r2SCAN+D3(BJ) predicts that C6Br4O6Ru2 [C2/m, #12] (remark: doubtful) has an electron effective mass m* of 3.26 m0.
EAM (force field) gives Ag2Cu4Al [R3m] a compression modulus of 111 GPa.
HSE06+D3(BJ) predicts that SnPt3S4Se4 [P3m1, #156] (at 1 GPa) has a calculated minimum direct band gap of 1.202 eV.
DFT (LDA) gives PtMoSe3Te [Pm] a mean density of states in a window of roughly ±0.2 eV centred on EF of 0.591 states/eV per atom.
r2SCAN50 predicts that SbSe2 [C2/m, #12] (+3% biaxial strain in the (001) plane, other dimensions held) has a calculated energy band gap of 3.35 eV.
PET-MAD-S 1.6 (machine-learned potential) gives Ti4Nb5 [P-3m1, #164] a c11 of 129.7 GPa, a c12 of 108.3 GPa, a c13 of 105.4 GPa, a c33 of 140.6 GPa and a c44 of 1.06 GPa.
AM05 gives NbOF2 [P4/mmm, #123] a calculated energy band gap of 0.00 eV.
GW (G0W0 from HSE06) predicts that CuAu-ordered CuInS2 [P-4m2] (+0.8% biaxial strain in the (001) plane) has a calculated minimum direct band gap of 0.978 eV and a median optical transition energy E_med of 5.583 eV. Experimentally, unstrained CuInS2 (chalcopyrite, I-42d) has a band gap of 1.43 eV.
DFT-PBEsol gives Ce2CuRuSi2 [P-4m2] (-0.75% biaxial strain in the (001) plane) a DOS spin polarization near EF of 37.55 %, a max. atomic spin moment ms of 0.400 Bohr magnetons, a strain-induced change in total energy of 0.677 meV atom⁻¹ and a mean in-plane normal stress in the tension-positive convention of -0.782 GPa.
DFT (r2SCAN) predicts that W2Co3Cu [R-3m] has a mean density of states in a window of roughly ±0.2 eV centred on EF of 0.861 states/eV per atom, a DOS spin polarization near EF of -31.66 %, a Hill shear modulus of 104.6 GPa, a Hill-averaged Young's modulus of 275.8 GPa, a c11 of 431.9 GPa and a c12 of 190.0 GPa.
SevenNet-0 (machine-learned potential) gives ZrCo6P4 [P-6m2, #187] a compression modulus of 194 GPa.
SevenNet-l3i5 (machine-learned potential) predicts that SrCuSe2 [Cmcm, #63] (+2.4% biaxial strain in the (001) plane, other dimensions held) has a strain-induced change in total energy of 7.546 meV atom⁻¹ and a mean in-plane normal stress in the tension-positive convention of 1.760 GPa.